| Crystal | Symmetry | System | Method | Remark | γ_surf [J/m2] |
|---|---|---|---|---|---|
| BeZn2SSe2 | Imm2 | (100) surface, 5.7 Å film | r²SCAN | - | 0.48 |
| monoclinic La₂PdNiCu(010) surface | P2₁/m | 6.2 Å thick | GGA-PBEsol | - | 1.18 |
| Ruddlesden–Popper K₂NiF₄(001) surface | - | 13.0 Å thick | r2SCAN+rVV10 | not the ground state | 0.30 |
| tetragonal PdAuIn₂(110) surface | P4/mmm | 4.7 Å thick | r²SCAN | - | 0.57 |
| cubic Pd₂ZnIn(110) surface | Fm3̄m | 6.7 Å thick | r²SCAN | - | 1.06 |
| tetragonal CsCuF₃(101) surface | P4/mbm | 6.7 Å thick | r2SCAN+D3(BJ) | doubtful: it includes the strain energy of another functional's geometry | 0.45 |
| cubic YGa₃(111) surface | Pm3̄m | 9.7 Å thick | r²SCAN | - | 0.96 |
| rhombohedral LiSbO₃(112̄0) surface | R3̄c | 10.4 Å thick | r²SCAN | - | 1.66 |
| hexagonal MgSc₂N(101̄0) surface | P6₃/mmc | 8.3 Å thick | DFT-LDA | doubtful: it includes the strain energy of another functional's geometry | 1.58 |
| tetragonal BaRuZnP(100) surface | P4/nmm | 4.0 Å thick | r²SCAN | - | 1.03 |
| orthorhombic AgInBi(100) surface | Immm | 8.3 Å thick | DFT-LDA | - | 0.85 |
| hexagonal ScNi₃Ga₂(101̄0) surface | P6₃/mmc | 3.5 Å thick | HSE | doubtful: it includes the strain energy of another functional's geometry | 1.90 |
| Ti2NbMo3 | Amm2 | (010) surface, 8.7 Å film | DFT-LDA | doubtful: it includes the strain energy of another functional's geometry | 2.80 |
| AgBS2 | P21 | (001) surface, 14.2 Å film | r²SCAN | doubtful: this method may have relaxed the cell to another structure than the given one | 0.33 |
| tetragonal Pt₅Ag(110) surface | P4/mmm | 5.9 Å thick | MS-PBEl | doubtful: it includes the strain energy of another functional's geometry | 1.95 |
| orthorhombic Y₂IrSi(010) surface | Amm2 | 4.1 Å thick | HSE | doubtful: it includes the strain energy of another functional's geometry | 1.36 |